First-principles data

Q: What does r2SCAN+rVV10 give for 4H-SiC in P6_3mc (started as P63mc) (remark: doubtful: it includes the strain energy of another functional's geometry)?
A: The energy relative to the P3m1 structure is -0.09 meV/atom.